Simulation summary

1. intermetallic SrNiAg (No. 11): r2SCAN atomic volume 24.6 A^3/atom
2. SrHo2Te4 (P2/m): HSE06 (remark: 4f levels left out) theoretical smallest direct gap 1.26 eV, theoretical band gap in the presence of spin-orbit coupling 0.98 eV
3. Ba3 Gd3 Pt1 Sr4 Te12 Y3 (No. 146): r2SCAN (remark: the magnetic order is undecided) highest magnetic moment on any atom 7.09 μB, magnetic polarization J 0.09 T, energy of the lowest non-ferromagnetic order relative to the ferromagnetic state -15 meV per magnetic atom
4. zinc molybdenum oxide (ZnMo2O4) (No. 227), (110)-oriented surface: r²SCAN+U IP 4.28 eV
5. intermetallic LaCo4Ru (No. 65): r2SCAN highest magnetic moment on any atom 1.98 μB, magnetic polarization J 1.01 T, absolute value of the spin polarization at E_F 56 %, energy of the lowest non-ferromagnetic order relative to the ferromagnetic state 44 meV per magnetic atom
6. cadmium aluminum antimonide (CdAl3Sb5) (No. 17): r²SCAN+rVV10 atomic volume 31.9 A^3/atom
7. vanadium molybdenum carbide (V3MoC4) (No. 194): r2SCAN shear modulus of elasticity 217 GPa, E-modulus 531 GPa
8. cobalt chromium telluride (CoCr3Te6) (No. 162): r2SCAN net magnetization 0.92 μB per atom
9. zirconium niobium carbide (ZrNb3C4) (No. 166): r2SCAN atomic volume 11.7 A^3/atom
10. N4 Si1 Zr2 (No. 194): r2SCAN net magnetization 0.00 μB per atom
11. tantalum monoboride (No. 62), no spin: r2SCAN theoretical energy band gap 0.00 eV; vs experiment: TaB (Cmcm): band gap = 0 eV (a metal, no gap)
12. AuF (C2/m): r2SCAN net magnetization 0.00 μB per atom